crystal & functional & net change in energy since the start [eV] \\
\hline
HfO2: monoclinic HfO2 with 1 C and 1 F added, and 3 O removed, in charge state −1, structure 7f0ef7 & DFT-r2SCAN & -0.81 \\
Si: the Si(001) surface with 1 B and 2 Si added, structure a91b6a & PBEsol & -0.13 \\